First-principles data

compound	symmetry	system	functional	result
ZrSn2Se6	R-3	ultrathin sheet, 1-layer slab	r2SCAN	electron affinity 5.77 eV
hexagonal LiIO3	-	-	HSE06@PBE	computed smallest direct gap 4.912 eV